Computed values

We ran PET-OMat-S (machine-learned potential) on In4P2AsSb (space group Amm2) (remark: without LO-TO splitting) and found that its top optical phonon is 281 cm-1.
We ran PET-OMat-S (machine-learned potential) on ordered Hf0.5Ti0.5S2 (space group P2_1/m) (remark: without LO-TO splitting) and found that its top optical phonon is 347 cm-1.
When Li4CaSe2I2 (space group P4/mmm) is calculated with PBE+D3 (remark: without LO-TO splitting), the top optical phonon is 449 cm-1.
We ran LDA on Li6O2ClBr (space group P4/mmm) (+1% biaxial strain in the (001) plane) (remark: without LO-TO splitting) and found that its top optical phonon is 615 cm-1.